First-principles data

r2SCAN gives As incorporated on the S sublattice (As_S) (next to 1 Mo and 2 W) in orthorhombic SnW2MoS8 (Pmm2) (1 in 16) a density of states within about 0.4 eV of the Fermi level of 0.294 states/eV per atom.
r2SCAN gives tetragonal Pt3Ag5 (P4/mmm) a formation energy of 0.00 eV per atom.
PET-OMat-S (machine-learned potential) gives tetragonal Nb2MnPd (P4/mmm) a lowest optical phonon at the zone centre (negative if imaginary) of 89.56 cm⁻¹.
HSE06 predicts that orthorhombic Ga5N2P3 (Imm2) has a calculated band gap of 0.83 eV.
r2SCAN gives Be incorporated on the Co sublattice (Be_Co) in tetragonal Co2ZrSi2 (I4/mmm) (1 in 10) a lattice constant a of 3.719 Å, a lattice constant c of 9.592 Å, a mean distance from the doped site to its 4 nearest neighbours of 2.246 Å and a change in volume per atom of -0.101 %.
PBEsol0 predicts that orthorhombic Cs2SeS2 (Cmc21) has a calculated widest gap near the Fermi level of 2.829 eV and a calculated gap between filled and empty levels of 2.829 eV.
HSE06 gives tetragonal MgIrGe (P4/nmm) a calculated band gap of 0.00 eV.
PBEsol predicts that the (100) surface of tetragonal MgScZr (P4/nmm) (8.0 Å film) has a density of states within about 0.2 eV of the Fermi level of 1.298 states/eV per atom.
HSE06 predicts that Ga incorporated on the Al sublattice (Ga_Al) (site 1 of 2) in tetragonal MnAl3 (I4/mmm) (1 in 27) (remark: doubtful: it includes the strain energy of another functional's geometry) has a substitution energy of 0.10 eV.
r2SCAN gives Al incorporated on the In sublattice (Al_In) (10-fold site) in hexagonal Zn2In3 (P63/mmc) (1 in 18) a substitution energy of 0.30 eV.
optPBE-vdW gives the (100) surface of tetragonal Cu8Se (I4/mmm) (11.7 Å film) (remark: doubtful) a density of states within about 0.2 eV of the Fermi level of 0.273 states/eV per atom.
HSE06 gives Mo substituting for Ti in TiNi2ZnAl4 (I4/mmm) (1 in 4) a substitution energy of 0.16 eV.
HSEsol gives the (0001) surface of hexagonal neptunium(III) chloride (P63/m) (6.3 Å film) a net magnetic moment of 1.00 μB per atom.
PET-OMAD-S (machine-learned potential) predicts that TaNbS4 (I41md) (remark: doubtful: the cell and its end members may not have kept one structure) has an energy of mixing from NbS2 and TaS2 in the P42/mnm structure of -3.510 meV/atom.
r2SCAN gives the (110) surface of tetragonal MgSc3Fe2 (P4/mmm) (6.6 Å film) a surface energy of 1.23 J/m².
HSE06 predicts that monoclinic Pd18Tl2In25 (C2/m) (close pair) (remark: doubtful: it includes the strain energy of another functional's geometry) has an interaction energy of the pair (negative for attraction) of -0.021 eV.
PBEsol+DMFT predicts that Fe incorporated on the Ge sublattice (Fe_Ge) in monoclinic GeCu2O4 (C2/c) (1 in 4) has a largest lasting moment of a d shell in the paramagnet of 4.206 μB and a largest instantaneous moment of a d shell of 4.314 μB.
HSE06 gives a film with its surfaces parallel to the (110) planes of YNiCu (about 9 Å thick (on the ordered crystal's own axes), with Au for the outermost Cu) a calculated band gap of 0.00 eV.
r²SCAN+SOC gives a neutral La-on-Sr antisite (La_Sr) in monoclinic Sr2LaCu9 (C2/m) (36-atom cell) a density of states within about 0.4 eV of the Fermi level of 0.518 states/eV per atom.
PBEsol+SOC gives monoclinic Na2Li2NpO5 (Cm) a largest spin moment on one atom of 0.959 μB, a largest orbital moment on one atom, in size of 0.619 μB and an energy of mixing from Na4NpO5 and Li4NpO5 in the I4/m structure of 27.39 meV/atom.
r2SCAN gives the (10-11) surface of α-titanium (P63/mmc) (11.0 Å film) a mean distance to the nearest neighbour of 2.821 Å, a distance between the film's outermost nuclei of 9.103 Å and a shortest distance between two atoms of 2.802 Å.
PBEsol predicts that monoclinic Cs3RbTeSSe4 (Cm) has a mean electron effective mass of 0.47 electron masses.
HSE06 gives neutral H in an interstitial position (H_i) in monoclinic Au8In (C2/m) (27-atom cell, In-rich) (remark: doubtful: it includes the strain energy of another functional's geometry) a formation energy of 1.08 eV.
HSE06 gives the (100) surface of tetragonal Zn4STe3 (I-42m) (14.7 Å film) a surface energy of 0.67 J/m².
HSE06 gives the (001) surface of Hf2CrN3 (Immm) (4.6 Å film) (remark: doubtful) a density of states within about 0.2 eV of the Fermi level of 0.265 states/eV per atom and a spin polarisation near the Fermi level of 54.91 %.
PBEsol gives RbAgPtF6 (P312) a shear modulus (Hill average) of 7.42 GPa, a Young's modulus (Hill average) of 20.04 GPa, an elastic constant C11 of 44.69 GPa and an elastic constant C12 of 32.28 GPa.
PBEsol+DMFT gives the (010) surface of orthorhombic chromium disilicide (Fddd) (9.5 Å film) a largest lasting moment of a d shell in the paramagnet of 1.336 μB and a largest instantaneous moment of a d shell of 2.270 μB.
HSE06 predicts that the (110) surface of monoclinic Mg3ZnAl (C2/m) (4.2 Å film) has a calculated band gap of 0.00 eV.
HSE06 predicts that a film with its surfaces parallel to the (001) planes of Y3Sc2 (about 8 Å thick ({11-21} on the underlying hexagonal axes), with La for the outermost Sc) has a work function of 2.79 eV.
MACE-MPA-0 (machine-learned potential) gives the (100) surface of monoclinic Fe2Pt2PdNi2 (C2/m) (8.1 Å film) a surface energy of 2.24 J/m².
HISS predicts that a neutral Al vacancy (site 2 of 4) in Ga2Al2N3As (P1) (32-atom cell) has a density of states within about 0.4 eV of the Fermi level of 0.037 states/eV per atom.
optB88-vdW gives the (110) surface of Nb5In (P4/mmm) (9.6 Å film) (remark: doubtful: it includes the strain energy of another functional's geometry) a surface energy of 1.97 J/m².